First-principles data

Compound; Case; Theory; Remark; Activation energy from the adsorbed reactant [eV]
the reaction H2* → 2 H* on Si-terminated Mo3Si(110) precovered with 17.7 H per nm²; 1.35 nm² cell; r²SCAN+rVV10//rev-vdW-DF2; "the same calculation in rev-vdW-DF2 missed its lab check on clean surfaces' barriers; an adsorbed state may be short-lived; the layer rearranges into a higher form than its reference, and a lower one may exist; the search may have missed a lower arrangement of the layer"; 0.53